We ran PBEsol on Co6Cu in R-3m, rhombohedral (biaxially strained by -2% in the (0001) plane) and found that its density of states N(E) averaged over approximately E_F ± 0.2 eV is 0.959 states/eV per atom, its spin polarization around the Fermi energy is -66.04 %, its largest on-site spin moment is 1.643 μB, its E_strain is 14.61 meV atom⁻¹ and its ⟨σ_∥⟩ (tension positive) is -11.58 GPa.
When CoNiPBr in P3m1 is calculated with revPBE (remark: doubtful), the density of states N(E) averaged over approximately E_F ± 0.2 eV is 0.573 states/eV per atom and the spin polarization around the Fermi energy is -30.36 %.
We ran PBE on an ultrathin sheet of WVS2Te2 (biaxially strained in plane by +3%) (remark: doubtful) and found that its density of states N(E) averaged over approximately E_F ± 0.2 eV is 0.514 states/eV per atom.
We ran PBE on Zr2Ni2In in P4/mbm, tetragonal and found that its density of states N(E) averaged over approximately E_F ± 0.2 eV is 0.664 states/eV per atom.
When Ag4CuAl5 in P-6m2, hexagonal (at a pressure of 1.5 GPa) is calculated with AM05, the density of states N(E) averaged over approximately E_F ± 0.2 eV is 0.250 states/eV per atom.
When Nb2Pt3Co3 in P-4m2, tetragonal is calculated with PBEsol, the density of states N(E) averaged over approximately E_F ± 0.2 eV is 0.558 states/eV per atom, the spin polarization around the Fermi energy is -42.21 % and the largest on-site spin moment is 0.507 μB.
We ran PBE on Co2RuAl in Fm-3m, cubic and found that its density of states N(E) averaged over approximately E_F ± 0.2 eV is 0.645 states/eV per atom, its mean carrier speed at the Fermi energy is 3.558 10⁵ m/s, its spin polarization around the Fermi energy is -15.37 % and its largest on-site spin moment is 1.521 μB.
When C15 TaCr2 is calculated with PBE, the density of states N(E) averaged over approximately E_F ± 0.2 eV is 0.946 states/eV per atom.
When Fe2RuGa in Fm-3m, cubic is calculated with PBEsol, the density of states N(E) averaged over approximately E_F ± 0.2 eV is 1.073 states/eV per atom, the mean carrier speed at the Fermi energy is 2.221 10⁵ m/s, the spin polarization around the Fermi energy is -38.69 % and the largest on-site spin moment is 2.153 μB.
We ran PBEsol on PbSiGe2 in R3m, rhombohedral (in the unit cell of SnSiGe2) and found that its density of states N(E) averaged over approximately E_F ± 0.2 eV is 0.128 states/eV per atom.
When β-CoAl is calculated with PBE, the density of states N(E) averaged over approximately E_F ± 0.2 eV is 0.440 states/eV per atom, the mean carrier speed at the Fermi energy is 3.083 10⁵ m/s, the Hill shear modulus is 110.9 GPa, the E_VRH is 275.8 GPa, the C11 is 280.6 GPa and the C12 is 128.6 GPa. In the lab, it shows a Young's modulus of 300 GPa.
We ran LDA+U on Sc3Tl in Pm-3m and found that its density of states N(E) averaged over approximately E_F ± 0.2 eV is 1.872 states/eV per atom, its mean carrier speed at the Fermi energy is 1.541 10⁵ m/s, its Hill shear modulus is 32.98 GPa, its E_VRH is 85.98 GPa, its C11 is 107.3 GPa and its C12 is 55.81 GPa.
When IrAl3Cu2 in P4mm, tetragonal (at a pressure of 1.5 GPa) is calculated with SCAN, the density of states N(E) averaged over approximately E_F ± 0.2 eV is 0.375 states/eV per atom.
We ran PBEsol on TaMo in R-3m, rhombohedral and found that its density of states N(E) averaged over approximately E_F ± 0.2 eV is 0.736 states/eV per atom.
We ran WC on In2S in Pn-3m and found that its density of states N(E) averaged over approximately E_F ± 0.2 eV is 1.151 states/eV per atom.
When TiNb2N3 in I4/mmm, tetragonal is calculated with rev-vdW-DF2, the density of states N(E) averaged over approximately E_F ± 0.2 eV is 0.490 states/eV per atom.